formula & system & functional & remark & relative energy of the final state (zero: separated neutral dangling bond and HF gas molecule) [eV] & reaction energy ΔE_r with non-interacting reactants and non-interacting products [eV] \\
\hline
a Si dangling bond (backed by three O) near the interface of SiO2 on the polar faces of 4H-SiC & 4.6 Å into the amorphous SiO2 from interface 1, the Si face, (0001), of 4H-SiC against SiO2, total charge 0, reaction: Si• + HF → Si-F + H & LC-ωPBE & one path at one site in one model; the released atom ends up bonded, not free; an end point may not be fully relaxed; not checked against measurements & -3.45 & -1.01 \\